First-principles data

With RS-DDH, we obtain for substitutional Ba on the Rb site (next to 2 Br and 4 Cl) in ordered RbCl0.75Br0.25 in I4/mmm (1 in 16) a largest single-site spin moment (m_max) of 0.021 μB. Calculations on Na4La2TcReN8 in C2 with HSE yield an onset energy of strong light absorption (abs. coeff. 10/μm) of 2.916 eV, a 589 nm reflectivity of 21.03 %, an index of refraction n for 589 nm light of 2.694, a 589 nm extinction coefficient of 0.000, an index of refraction n for 193 nm light of 2.193 and a 193 nm extinction coefficient of 1.134.